Simulation summary

When the (100) surface of Ta2Ge (Pnma) (10.2 Å film) is calculated with HSEsol, the calculated band-gap energy is 0.00 eV. As measured, bulk Ta2Ge (phase not stated) has a band gap of 0 eV (a metal, no gap).
We ran r²SCAN on Co_Hf in cotunnite hafnium dioxide (No. 62) (12.5% Co doping) (remark: doubtful) and found that its total magnetization of the cell is 5 μB.
We ran SevenNet-l3i5 (machine-learned potential) on O_i^0 in europium dicarbide (No. 139) (24-atom cell, C-rich growth conditions) and found that its energy of formation is -1.86 eV.
When Mg4Pt5Cu (P4/mmm) is calculated with PBEsol, the bulk modulus is 150 GPa.
We ran r²SCAN on Ba1 In2 Ir1 Pd1 (1 0 0) (No. 129) (7.0 Å thick film) and found that its surface formation energy is 0.86 J m⁻².
When Sb substituting for As (next to 4 Al) in Al2BP2As (P3m1) (1 in 8) is calculated with LDA, the calculated HOMO-LUMO gap is 0.066 eV.
We ran r²SCAN on Hf1 Pd1 Si1 (10-10) (No. 189) (18.9 Å thick film) and found that its vacuum work function is 4.22 eV.
We ran r²SCAN on H_i^0 in Mg5 Zn1 (No. 123) (54-atom host supercell) and found that its near-Fermi-level density of states (DOS, window half-width ≈ 0.4 eV) is 0.364 states/eV per atom.
When Mo_Zn in wurtzite zinc monoselenide (No. 186) (1-in-18 replacement) is calculated with PBEsol (remark: doubtful: a missing or small moment may come from starting with too little spin, or none), the total magnetization of the cell is 0.250 μB and the largest atomic spin magnetic moment is 0.167 μB.
We ran PBEsol on Ba1 O6 Se1 Sr1 Zn1 (No. 216) and found that its volume per atom is 12.1 Å³/atom.
We ran r²SCAN on Pb_Tl (site 1 of 2) in Cs1 I4 Rb1 Tl2 (No. 10) (1-in-8 replacement) and found that its substitutional energy is 1.52 eV.
When Ag5 Al6 (No. 12) is calculated with PET-OMat-S (machine-learned potential) (remark: without LO-TO splitting), the ω_max(Γ) is 307 1/cm.
We ran PET-OMat-S (machine-learned potential) on Ag3 Al5 Ga1 La3 Pd3 (No. 1) (pair in the middle configuration) and found that its pair interaction energy E_int (negative values indicate attraction) is -0.087 eV.
When Al3 Hf3 Ni1 Pt2 (No. 157) is calculated with HSE06, the near-Fermi-level density of states (DOS, window half-width ≈ 0.4 eV) is 0.238 states/eV per atom.
We ran HSE06 on the (100) surface of Be3ZnO4 (I-42m) (4.0 Å film) (remark: doubtful: the cells may differ in a second way, such as a distortion that only some of them made, so their differences needn't come from the stated change) and found that its ionization energy is 7.32 eV.
When Gd1 In1 Pd1 (10-10) (No. 189) (13.1 Å thick film) is calculated with r²SCAN, the net magnetic moment μ is 2.51 μB/atom.
We ran LDA on Ge5 Sc10 Ta1 (No. 12) (pair in the close arrangement) and found that its near-Fermi-level density of states (DOS, window half-width ≈ 0.4 eV) is 0.878 states/eV per atom.
We ran rSCAN on V_Zn^0 (site 2 of 2) in Hf1 Mg1 Rh4 Zn2 (No. 123) (32-atom host supercell) and found that its near-Fermi-level density of states (DOS, window half-width ≈ 0.4 eV) is 0.437 states/eV per atom.
When Te_Se (site 3 of 3) in Sb4 Se3 (No. 166) (5.56% Te doping) is calculated with rev-vdW-DF2, the near-Fermi-level density of states (DOS, window half-width ≈ 0.4 eV) is 0.141 states/eV per atom.
When Bi_Te (site 3 of 6) in Cd4 Se1 Te6 Zn3 (No. 160) (1-in-18 replacement) is calculated with r²SCAN, the unit cell dimension a is 4.443 Å, the length of lattice vector c is 77.30 Å, the average nearest-neighbor distance at the 4-coordinate dopant site is 2.779 Å and the ΔV_atom/V_atom is 0.214 %.
When a neutral Zn vacancy (4-fold site) in Ba2MgAu4Zn3 (P-4m2) (30-atom cell, from the pure elements) is calculated with r²SCAN, the energy of formation is 0.80 eV.
When B6 Ta2 W1 (No. 166) is calculated with MACE-MPA-0 (machine-learned potential), the volume per atom is 9.1 Å³/atom.
We ran r²SCAN on In4 La3 Mg2 (0 0 1) (No. 12) (17.2 Å thick film) and found that its average distance from each atom to its closest neighbor is 3.048 Å, its film thickness t from the outermost nuclear positions is 14.91 Å and its minimum distance between any two atoms is 2.877 Å.
We ran HSE06 on Er1 Os2 Si2 (No. 139) and found that its net magnetic moment μ is 0.63 μB/atom.
We ran r²SCAN on Au1 Sn1 (No. 221) and found that its near-Fermi-level density of states (DOS, window half-width ≈ 0.2 eV) is 0.410 states/eV per atom and its average Fermi velocity is 13.29 10⁵ m/s.
When Sb_Sn in hexagonal Ni3Sn (1-in-6 replacement) is calculated with LDA, the near-Fermi-level density of states (DOS, window half-width ≈ 0.4 eV) is 0.836 states/eV per atom.
When Au2 Ga1 La1 Si1 (1 0 0) (No. 129) (8.7 Å thick film) is calculated with r²SCAN, the vacuum work function is 4.18 eV.
We ran HSE06 on Al1 Cu2 Eu1 (No. 12) and found that its net magnetic moment μ is 1.83 μB/atom.
When Ag1 Ga2 Pt1 (No. 26) is calculated with r²SCAN, the E_form is -0.36 eV/atom.
We ran r²SCAN on a neutral Ca vacancy in Ba5Ca (Amm2) (36-atom cell) and found that its near-Fermi-level density of states (DOS, window half-width ≈ 0.4 eV) is 1.644 states/eV per atom.
When a (100) thin film of Ni4 Pd4 Rh1 (ca. 8 Å thick, in the ordered crystal's own setting, outermost Ni sites occupied by Au) is calculated with HSE06, the vacuum work function is 5.08 eV.
When Ti_Al^0 in Al1 Cu2 Ti1 (No. 194) (32-atom cell, chemical potentials of the pure elements) is calculated with HSE06 (remark: doubtful: it includes the strain energy of another functional's geometry), the energy of formation is 1.85 eV.